Calculated properties

- reaction Ir(C2H4)2(Cp)* → Ir(C2H4)2* + (Cp)* on Ir(211) precovered with 5.5 H per nm², periodic surface cell of 1.82 square nanometres: rev-vdW-DF2 (remark: this method missed its lab check on clean surfaces' barriers; the barrier may be far too high, as the path may not begin at the reactant's lowest pose) energy of the activated complex relative to the reactant in the gas phase -1.77 eV
- Si_2Ge≡Ge• dangling bond with added F, near the SiO2/relaxed Si0.5Ge0.5(001) interface, d_int = 0.5 Å (in Si0.5Ge0.5, from interface #2): HISS (remark: one site in one model; shallow levels aren't counted; a lower structure may be missing) thermodynamically stable charge state for all Fermi levels in the Si0.5Ge0.5 gap 0.00 e
- substitutional B on the W site in amorphous WSi2, unweighted average over sites: RPBE on r²SCAN geometries (remark: not checked against measurements; a learned potential made the glass; sites were chosen for an easy hop of the host's atom) energy barrier for hopping into an adjacent W vacancy 1.01 eV
- MgO (magnesium oxide), nearest-neighbor H_i–B_Mg pair, charge +1, spin 1/2, about Cs symmetry, nucleus: H with 1 O at 1.15 Å, part of the defect, 1.56 Å from the atom with the most spin: DD-PBE0 on HSE06 geometries (remark: this charge is never the stable one) ¹H isotropic hyperfine coupling constant 184 MHz, ¹H anisotropic hyperfine constant b (A∥ = a + 2b) 45.2 MHz, Voronoi atomic spin population ρ 0.268 electrons